DFT results

Crystal & Symmetry & Case & Functional & Remark & Total (electronic + ionic) dielectric constant \\
\hline
Co2 Nb1 Si2 Ta1 & P-4m2, no. 115 & -0.75% biaxial strain parallel to (001) & DFT (PBEsol) & doubtful & 31 \\
H6 Pd1 Sr1 & R-3m, no. 166 & in the unit cell of SrNiH6 & DFT (PBEsol) & - & 14 \\
Rb4SiCN4 & C2/m & - & DFT (PBEsol) & doubtful & 9 \\
YOH & R-3m & - & DFT (PBEsol) & - & 14 \\
barium yttrium oxide & Fd-3m, no. 227 & - & r2SCAN+D3(BJ) & - & 14 \\
SrAlSiO4F & C2/c & - & DFT (r2SCAN) & - & 9 \\
Fr2 H3 Rb1 & I4/mmm, no. 139 & -1% biaxial strain parallel to (100) & DFT (PBEsol) & - & 11 \\
Na3Bi2SbTe6 & C2/m & - & DFT (r2SCAN) & - & 54 \\